a slab model of the orthorhombic Pca21 Hf0.5Zr0.5O2 (110) surface (free-standing, 8 cation layers) (polar axis c, Hf and Zr in alternate planes, with 1 × (O replaced by 2 F) on each face per 37 Å² cell) was studied in r2SCAN on r2SCAN+rVV10 geometries (remark: not checked against measurements), where its surface formation energy (mean of both faces, relative to the crystal and free HF and H2O at 0 K) equals 0.34 J m-2, its E_rel w.r.t. bulk monoclinic P21/c, HF(g) and H2O(g) at 0 K equals 151.8 meV per cation, its E(parent bulk) − E(monoclinic P21/c bulk) equals 55.3 meV per cation, its reaction energy relative to the bare film per O replaced by 2 F, consuming HF and releasing H2O (negative if favorable) equals -3.186 eV and its magnitude of the vacuum-level offset between the two faces equals 0.00 eV. Within r2SCAN on r2SCAN+rVV10 geometries, a free-standing (100) film of 6 cation layers cut from antipolar orthorhombic (Pbca) ZrO2 (indexed on a 10.1 × 5.3 × 5.1 Å cell, with 2 × (O added as a peroxide) on each face per 27 Å² cell) (remark: not checked against measurements) is found to have a surface formation energy (mean of both faces, relative to the crystal and free O2 at 0 K) of 2.09 J m-2, a relative energy (references: bulk monoclinic P21/c and free O2, 0 K) of 622.8 meV per cation, an E(parent bulk) − E(monoclinic P21/c bulk) of 39.8 meV per cation, an energy change on O2 uptake by the bare film to form peroxide, per oxygen atom added (negative if favored) of 0.181 eV and a magnitude of the vacuum-level offset between the two faces of 0.00 eV.